orthorhombic CdPrKSe₃ (Cmcm); HSE06 (remark: doubtful); calculated band gap 2.9 eV
triclinic C₄H₁₅B₁₁Br₆Si (P1̄); r²SCAN+rVV10 (remark: doubtful); hole mass (harmonic mean over directions) 2.323 m_e
orthorhombic Ni₅Co₄Fe₃ (Pmm2); EAM (force field); volume 11 Å³ per atom
trigonal CoYKCl₆ (P312); PBEsol; net moment 0.3 μB per atom
rhombohedral PdPtCo₃ (R3m), magnetic moments reversed on every other (112̄0) plane; PBEsol; calculated band gap 0.0 eV
orthorhombic Ga₂CrAs₂ (Ibam); PBEsol+DMFT; largest lasting moment of a d shell in the paramagnet 1.924 μB; largest instantaneous moment of a d shell 2.586 μB
orthorhombic Pd₃Se (Cmcm); r²SCAN; energy of formation -0.2 eV per atom
cubic Ni₄ZrMg (F4̄3m); RPA@r²SCAN; energy of formation -0.4 eV per atom
Ir2Cu4Al9 (P-3m1); LDA; density of states within about 0.4 eV of the Fermi level 0.205 states/eV per atom
orthorhombic AuCu₅Co₄Hf₆ (Amm2); r²SCAN; longest distance from Cu to its first shell of neighbours 3.177 Å
FeV2TeS5 (Cm); LDA (remark: doubtful: it includes the strain energy of another functional's geometry); energy of formation -0.8 eV per atom
monoclinic NiNb₂Ta₈ (C2/m); LDA; density of states within about 0.4 eV of the Fermi level 1.081 states/eV per atom
trigonal SnAu₂In₂ (P3m1); r²SCAN; volume 24 Å³ per atom
RaPtCl6 (R-3m); r²SCAN; shear modulus (Hill average) 11.55 GPa; Young's modulus (Hill average) 30.10 GPa; elastic constant C11 30.87 GPa; elastic constant C12 16.96 GPa; elastic constant C13 19.47 GPa
orthorhombic GeSiO₄ (Cmmm); vdW-DF3-opt1; calculated smallest direct gap 3.197 eV
monoclinic C₆H₈N₂O₂ (P2₁/c); HSE06+D3; calculated band gap 3.3 eV